DFT results

α-cristobalite SiO2(101) surface with 4.9 single silanol groups/nm², reaction Mg-O-H* + Zr(NMe2)4 → Mg-O-Zr(NMe2)3* + HNMe2 (next cycle's ligand exchange; following O-H* + MgCp2 → O-Mg(C5H5)* + CpH and then O-Mg(C5H5)* + H2O → O-Mg(OH)* + CpH; the grafted Mg is bonded to two O and one OH of the surface), 1.63 nm² supercell; r2SCAN+rVV10 (remark: not checked against measurements; the starting surface has a lower form); reaction energy from separated reactants to separated products -1.52 eV; ΔE (separated reactants → adsorbed products, before desorption) -2.80 eV; E_des of the gas-phase product 1.28 eV
ordered Mg0.125Zn0.875Se (No. 216), tin on the selenium site, ordered alloy, 16e site, CN = 4 (Zn), mean bond 2.47 Å; hybrid DFT (HSE06); emission FWHM at room temperature for electron capture in charge state +1 0.38 eV